crystal; symmetry; case; method; remark; result
TiSi₂ (titanium disilicide); Fddd; freestanding 2.98 nm (001) film, with a the shortest axis and c the longest, 14 atomic layers, with 5.1 H atoms/nm² adsorbed in an ordered layer on the top face, 300 K, current along [1-10]; RPBE on rescaled r2SCAN geometries; not checked against measurements; "width-normalized ballistic conductance 17.6 G₀/nm; conductance per unit cross-section in the ballistic limit 0.451 ×10¹⁵ S/m²; area-normalized ballistic conductance relative to bulk 0.736; CRTA conductivity divided by the bulk value at identical τ 0.540; ballistic conductance ratio G/G_clean (same crystallographic direction) 0.963"
Al3Hf; I4/mmm; free-standing 0.47 nm thick (112) film, D022 structure, 2 atomic layers, 300 K, current along [1-10]; PBEsol on rescaled r2SCAN geometries; not checked against measurements; "ballistic Landauer conductance per unit width at μ − EF = -0.2 eV 3.54 G₀/nm; ballistic Landauer conductance per unit width at μ − EF = -0.1 eV 2.83 G₀/nm; ballistic Landauer conductance per unit width at μ − EF = +0.1 eV 2.47 G₀/nm; ballistic Landauer conductance per unit width at μ − EF = +0.2 eV 2.58 G₀/nm"
TaC; Fm-3m; free-standing 0.64 nm thick (111) film, 5 atomic layers, both faces Ta-terminated, 300 K, current along [1-21]; RPBE on rescaled r2SCAN geometries; not checked against measurements; "ballistic Landauer conductance per unit width at μ − EF = -0.2 eV 8.99 G₀/nm; ballistic Landauer conductance per unit width at μ − EF = -0.1 eV 9.08 G₀/nm; ballistic Landauer conductance per unit width at μ − EF = +0.1 eV 6.26 G₀/nm; ballistic Landauer conductance per unit width at μ − EF = +0.2 eV 5.94 G₀/nm"
HfN (hafnium mononitride); Fm3̄m; freestanding 0.45 nm (100) film, 2 atomic layers, 300 K, current along [001]; PBEsol on rescaled r2SCAN geometries; not checked against measurements; "width-normalized ballistic conductance 7.41 G₀/nm; conductance per unit cross-section in the ballistic limit 1.28 ×10¹⁵ S/m²; area-normalized ballistic conductance relative to bulk 1.19; CRTA conductivity divided by the bulk value at identical τ 0.857"
Cu2Al3; P-3m1; free-standing 1.43 nm thick (11-20) film, 7 atomic layers, 300 K, current along [0001]; PBEsol on rescaled r2SCAN geometries; not checked against measurements; "ballistic Landauer conductance per unit width at μ − EF = -0.2 eV 10.0 G₀/nm; ballistic Landauer conductance per unit width at μ − EF = -0.1 eV 9.90 G₀/nm; ballistic Landauer conductance per unit width at μ − EF = +0.1 eV 8.64 G₀/nm; ballistic Landauer conductance per unit width at μ − EF = +0.2 eV 8.48 G₀/nm"
PdSi; Pnma; free-standing 1.38 nm thick (010) film, 8 atomic layers, 300 K, current along [100]; DFT (r2SCAN); not checked against measurements; "width-normalized ballistic conductance 8.70 G₀/nm; conductance per unit cross-section in the ballistic limit 0.489 ×10¹⁵ S/m²; area-normalized ballistic conductance relative to bulk 0.808; CRTA conductivity divided by the bulk value at identical τ 0.498"
NbP (niobium phosphide); I4₁md; freestanding 0.67 nm (100) film, 4 atomic layers, with 2.6 N atoms/nm² adsorbed in an ordered layer on the top face, 300 K, current along [001]; RPBE on rescaled r2SCAN geometries; "not checked against measurements; functionals differ widely on its moments"; "ballistic Landauer conductance per unit width at μ − EF = -0.2 eV 1.00 G₀/nm; ballistic Landauer conductance per unit width at μ − EF = -0.1 eV 1.45 G₀/nm; ballistic Landauer conductance per unit width at μ − EF = +0.1 eV 2.20 G₀/nm; ballistic Landauer conductance per unit width at μ − EF = +0.2 eV 1.98 G₀/nm"
Ag (elemental silver); Fm3̄m; freestanding 1.19 nm (111) film, 5 atomic layers, with 6.9 O atoms/nm² adsorbed in an ordered layer on the top face, 300 K, current along [10-1]; RPBE on rescaled r2SCAN geometries; not checked against measurements; "ballistic Landauer conductance per unit width at μ − EF = -0.2 eV 8.11 G₀/nm; ballistic Landauer conductance per unit width at μ − EF = -0.1 eV 8.67 G₀/nm; ballistic Landauer conductance per unit width at μ − EF = +0.1 eV 9.68 G₀/nm; ballistic Landauer conductance per unit width at μ − EF = +0.2 eV 9.85 G₀/nm"
Pt (platinum); Fm3̄m; freestanding 0.68 nm (111) film, 3 atomic layers, with 7.5 H atoms/nm² adsorbed in an ordered layer on the top face, 300 K, current along [1-21]; PBEsol + non-self-consistent spin-orbit coupling; not checked against measurements; "width-normalized ballistic conductance 12.2 G₀/nm; conductance per unit cross-section in the ballistic limit 1.39 ×10¹⁵ S/m²; area-normalized ballistic conductance relative to bulk 0.783; CRTA conductivity divided by the bulk value at identical τ 0.680; ballistic conductance ratio G/G_clean (same crystallographic direction) 0.892"
ScAl; Pm3̄m; freestanding 0.95 nm (110) film, 4 atomic layers, 300 K, current along [1-10]; PBEsol on rescaled r2SCAN geometries; not checked against measurements; "width-normalized ballistic conductance 4.87 G₀/nm; conductance per unit cross-section in the ballistic limit 0.399 ×10¹⁵ S/m²; area-normalized ballistic conductance relative to bulk 1.05; CRTA conductivity divided by the bulk value at identical τ 0.638"
Au (gold); Fm3̄m; freestanding 0.71 nm (111) film, 3 atomic layers, with 6.8 H atoms/nm² adsorbed in an ordered layer on the top face, 300 K, current along [10-1]; PBEsol + non-self-consistent spin-orbit coupling on rescaled r2SCAN geometries; not checked against measurements; "width-normalized ballistic conductance 6.60 G₀/nm; conductance per unit cross-section in the ballistic limit 0.724 ×10¹⁵ S/m²; area-normalized ballistic conductance relative to bulk 0.789; CRTA conductivity divided by the bulk value at identical τ 0.584; ballistic conductance ratio G/G_clean (same crystallographic direction) 0.722"
Al₃Zr (zirconium trialuminide); I4/mmm; freestanding 1.27 nm (110) film, D023 structure, 9 atomic layers, both faces Al-terminated, 300 K, current along [1-10]; RPBE on rescaled r2SCAN geometries; not checked against measurements; "width-normalized ballistic conductance 4.12 G₀/nm; conductance per unit cross-section in the ballistic limit 0.248 ×10¹⁵ S/m²; area-normalized ballistic conductance relative to bulk 0.588; CRTA conductivity divided by the bulk value at identical τ 0.334"
TaN (tantalum mononitride); P6̄m2; freestanding 3.05 nm (101̄0) film, 24 atomic layers, unlike faces with the top one Ta-terminated, 300 K, current along [0001]; RPBE on rescaled r2SCAN geometries; not checked against measurements; "width-normalized ballistic conductance 7.21 G₀/nm; conductance per unit cross-section in the ballistic limit 0.181 ×10¹⁵ S/m²; area-normalized ballistic conductance relative to bulk 6.48; CRTA conductivity divided by the bulk value at identical τ 6.43"
Pt2Si; I4/mmm; free-standing 1.32 nm thick (101) film, 12 atomic layers, both faces Pt-terminated and cut 0.82 Å above the next Si layer, 300 K, current along [1-1-1]; PBEsol + non-self-consistent spin-orbit coupling on rescaled r2SCAN geometries; not checked against measurements; "ballistic Landauer conductance per unit width at μ − EF = -0.2 eV 6.11 G₀/nm; ballistic Landauer conductance per unit width at μ − EF = -0.1 eV 5.94 G₀/nm; ballistic Landauer conductance per unit width at μ − EF = +0.1 eV 8.83 G₀/nm; ballistic Landauer conductance per unit width at μ − EF = +0.2 eV 8.69 G₀/nm"
Cu (copper); Fm3̄m; freestanding 1.07 nm (100) film, 6 atomic layers, with 7.8 N atoms/nm² adsorbed in an ordered layer on the top face, 300 K, current along [001]; DFT (r2SCAN); "not checked against measurements; the adsorbed layer is unstable against desorbing as molecules"; "ballistic Landauer conductance per unit width at μ − EF = -0.2 eV 9.03 G₀/nm; ballistic Landauer conductance per unit width at μ − EF = -0.1 eV 8.36 G₀/nm; ballistic Landauer conductance per unit width at μ − EF = +0.1 eV 9.48 G₀/nm; ballistic Landauer conductance per unit width at μ − EF = +0.2 eV 10.2 G₀/nm"
TaP (tantalum phosphide); I4₁md; freestanding 1.14 nm (001) film, 8 atomic layers, unlike faces with the top one Ta-terminated, with 9 N atoms/nm² adsorbed in an ordered layer on the top face, 300 K, current along the more conductive in-plane <100> axis; PBEsol on rescaled r2SCAN geometries; not checked against measurements; "width-normalized ballistic conductance 6.18 G₀/nm; conductance per unit cross-section in the ballistic limit 0.423 ×10¹⁵ S/m²; area-normalized ballistic conductance relative to bulk 8.29; CRTA conductivity divided by the bulk value at identical τ 6.29"
Os₂Al₃; I4/mmm; freestanding 1.1 nm (110) film, 5 atomic layers, 300 K, current along [1-1-1]; PBEsol + non-self-consistent spin-orbit coupling on rescaled r2SCAN geometries; not checked against measurements; "ballistic Landauer conductance per unit width at μ − EF = -0.2 eV 5.26 G₀/nm; ballistic Landauer conductance per unit width at μ − EF = -0.1 eV 5.56 G₀/nm; ballistic Landauer conductance per unit width at μ − EF = +0.1 eV 4.05 G₀/nm; ballistic Landauer conductance per unit width at μ − EF = +0.2 eV 3.43 G₀/nm"
Re; P63/mmc; free-standing 2.9 nm thick (0001) film, 13 atomic layers, 300 K, current along [11-20]; RPBE on rescaled r2SCAN geometries; "not checked against measurements; a lower magnetic state may have been missed"; "width-normalized ballistic conductance 40.8 G₀/nm; conductance per unit cross-section in the ballistic limit 1.08 ×10¹⁵ S/m²; area-normalized ballistic conductance relative to bulk 0.981; CRTA conductivity divided by the bulk value at identical τ 0.954"
Co (cobalt); P6₃/mmc; freestanding 1.84 nm (112̄0) film, 15 atomic layers, 300 K, current along [0001]; DFT-PBEsol; "not checked against measurements; a lower magnetic state may have been missed"; "ballistic Landauer conductance per unit width at μ − EF = -0.2 eV 24.6 G₀/nm; ballistic Landauer conductance per unit width at μ − EF = -0.1 eV 24.6 G₀/nm; ballistic Landauer conductance per unit width at μ − EF = +0.1 eV 27.4 G₀/nm; ballistic Landauer conductance per unit width at μ − EF = +0.2 eV 27.9 G₀/nm"
Pd₂Al₃; P3̄m1; freestanding 0.8 nm (101̄0) film, 7 atomic layers, both faces Al-terminated, 300 K, current along [0001]; DFT (r2SCAN); not checked against measurements; "ballistic Landauer conductance per unit width at μ − EF = -0.2 eV 3.00 G₀/nm; ballistic Landauer conductance per unit width at μ − EF = -0.1 eV 3.23 G₀/nm; ballistic Landauer conductance per unit width at μ − EF = +0.1 eV 2.99 G₀/nm; ballistic Landauer conductance per unit width at μ − EF = +0.2 eV 3.29 G₀/nm"
Ta₂N (ditantalum nitride); P3̄m1; freestanding 0.47 nm (011̄1) film, 6 atomic layers, both faces Ta-terminated and cut 0.18 Å above the next N layer, 300 K, current along [2-1-10]; PBEsol on rescaled r2SCAN geometries; "not checked against measurements; very sensitive to the Fermi level"; "ballistic Landauer conductance per unit width at μ − EF = -0.2 eV 2.73 G₀/nm; ballistic Landauer conductance per unit width at μ − EF = -0.1 eV 2.97 G₀/nm; ballistic Landauer conductance per unit width at μ − EF = +0.1 eV 4.20 G₀/nm; ballistic Landauer conductance per unit width at μ − EF = +0.2 eV 4.70 G₀/nm"
CuAl2; I4/mcm; free-standing 1.1 nm thick (100) film, 11 atomic layers, both faces Al-terminated and cut 1.09 Å above the next Al layer, with 3.5 N atoms/nm² adsorbed in an ordered layer on the top face, 300 K, current along [010]; RPBE on rescaled r2SCAN geometries; "not checked against measurements; partly reconstructed from the ideal cut"; "ballistic Landauer conductance per unit width at μ − EF = -0.2 eV 8.28 G₀/nm; ballistic Landauer conductance per unit width at μ − EF = -0.1 eV 8.41 G₀/nm; ballistic Landauer conductance per unit width at μ − EF = +0.1 eV 7.80 G₀/nm; ballistic Landauer conductance per unit width at μ − EF = +0.2 eV 7.62 G₀/nm"
VSi₂ (vanadium disilicide); P6₂22; freestanding 1.48 nm (0001) film, 7 atomic layers, 300 K, current along [10-10]; PBEsol on rescaled r2SCAN geometries; not checked against measurements; "width-normalized ballistic conductance 7.09 G₀/nm; conductance per unit cross-section in the ballistic limit 0.373 ×10¹⁵ S/m²; area-normalized ballistic conductance relative to bulk 0.879; CRTA conductivity divided by the bulk value at identical τ 0.882; relative contribution of the majority spin channel to the total ballistic conductance 46 %"
WC; P-6m2; free-standing 1.28 nm thick (0001) film, 9 atomic layers, both faces W-terminated, with 6.8 N atoms/nm² adsorbed in an ordered layer on the top face, 300 K, current along [1-100]; PBEsol + non-self-consistent spin-orbit coupling on rescaled r2SCAN geometries; not checked against measurements; "ballistic Landauer conductance per unit width at μ − EF = -0.2 eV 7.62 G₀/nm; ballistic Landauer conductance per unit width at μ − EF = -0.1 eV 7.83 G₀/nm; ballistic Landauer conductance per unit width at μ − EF = +0.1 eV 6.84 G₀/nm; ballistic Landauer conductance per unit width at μ − EF = +0.2 eV 5.85 G₀/nm"
Mo₃Si (trimolybdenum silicide); Pm3̄n; freestanding 0.92 nm (100) film, 7 atomic layers, both faces Mo/Si-terminated, 300 K, current along the more conductive in-plane <100> axis; DFT (r2SCAN); not checked against measurements; "ballistic Landauer conductance per unit width at μ − EF = -0.2 eV 7.53 G₀/nm; ballistic Landauer conductance per unit width at μ − EF = -0.1 eV 8.19 G₀/nm; ballistic Landauer conductance per unit width at μ − EF = +0.1 eV 8.73 G₀/nm; ballistic Landauer conductance per unit width at μ − EF = +0.2 eV 8.34 G₀/nm"
Ru₂Al₃; I4/mmm; freestanding 0.44 nm (110) film, 2 atomic layers, 300 K, current along [1-10]; PBEsol on rescaled r2SCAN geometries; "not checked against measurements; functionals differ widely on its moments"; "width-normalized ballistic conductance 5.11 G₀/nm; conductance per unit cross-section in the ballistic limit 0.912 ×10¹⁵ S/m²; area-normalized ballistic conductance relative to bulk 1.76; CRTA conductivity divided by the bulk value at identical τ 1.15"
W₂N (ditungsten nitride); I4₁/amd; freestanding 0.38 nm (101) film, 6 atomic layers, both faces W-terminated and cut 0.94 Å above the next N/W layer, 300 K, current along [1-1-1]; PBEsol + non-self-consistent spin-orbit coupling on rescaled r2SCAN geometries; not checked against measurements; "ballistic Landauer conductance per unit width at μ − EF = -0.2 eV 4.08 G₀/nm; ballistic Landauer conductance per unit width at μ − EF = -0.1 eV 4.26 G₀/nm; ballistic Landauer conductance per unit width at μ − EF = +0.1 eV 4.94 G₀/nm; ballistic Landauer conductance per unit width at μ − EF = +0.2 eV 5.01 G₀/nm"
NbSi₂ (niobium disilicide); P6₂22; freestanding 1.13 nm (101̄1) film, 29 atomic layers, both faces Si-terminated and cut 0.67 Å above the next Si layer, 300 K, current along [1-210]; PBEsol on rescaled r2SCAN geometries; "not checked against measurements; partly reconstructed from the ideal cut"; "width-normalized ballistic conductance 2.35 G₀/nm; conductance per unit cross-section in the ballistic limit 0.161 ×10¹⁵ S/m²; area-normalized ballistic conductance relative to bulk 0.448; CRTA conductivity divided by the bulk value at identical τ 0.227"
NiSi; Pnma; free-standing 0.84 nm thick (001) film, 12 atomic layers, both faces Si-terminated and cut 0.59 Å above the next Ni layer, 300 K, current along [100]; DFT (r2SCAN); "not checked against measurements; magnetic here, unlike the bulk, perhaps spuriously; another spin state competes"; "width-normalized ballistic conductance 4.33 G₀/nm; conductance per unit cross-section in the ballistic limit 0.401 ×10¹⁵ S/m²; area-normalized ballistic conductance relative to bulk 0.620; CRTA conductivity divided by the bulk value at identical τ 0.362; relative contribution of the majority spin channel to the total ballistic conductance 51 %"
OsAl; Pm3̄m; freestanding 0.85 nm (110) film, 4 atomic layers, 300 K, current along [1-10]; PBEsol + non-self-consistent spin-orbit coupling on rescaled r2SCAN geometries; not checked against measurements; "ballistic Landauer conductance per unit width at μ − EF = -0.2 eV 8.76 G₀/nm; ballistic Landauer conductance per unit width at μ − EF = -0.1 eV 9.14 G₀/nm; ballistic Landauer conductance per unit width at μ − EF = +0.1 eV 9.10 G₀/nm; ballistic Landauer conductance per unit width at μ − EF = +0.2 eV 8.66 G₀/nm"
NbAs (niobium arsenide); I4₁md; freestanding 1.81 nm (112) film, 16 atomic layers, unlike faces with the top one Nb-terminated, 300 K, current along [1-10]; PBEsol on rescaled r2SCAN geometries; "not checked against measurements; functionals differ widely on its moments"; "ballistic Landauer conductance per unit width at μ − EF = -0.2 eV 2.88 G₀/nm; ballistic Landauer conductance per unit width at μ − EF = -0.1 eV 3.80 G₀/nm; ballistic Landauer conductance per unit width at μ − EF = +0.1 eV 3.11 G₀/nm; ballistic Landauer conductance per unit width at μ − EF = +0.2 eV 3.64 G₀/nm"
TaSi₂ (tantalum disilicide); P6₂22; freestanding 1.31 nm (0001) film, 6 atomic layers, 300 K, current along [10-10]; PBEsol on rescaled r2SCAN geometries; not checked against measurements; "ballistic Landauer conductance per unit width at μ − EF = -0.2 eV 9.77 G₀/nm; ballistic Landauer conductance per unit width at μ − EF = -0.1 eV 9.12 G₀/nm; ballistic Landauer conductance per unit width at μ − EF = +0.1 eV 9.56 G₀/nm; ballistic Landauer conductance per unit width at μ − EF = +0.2 eV 9.09 G₀/nm"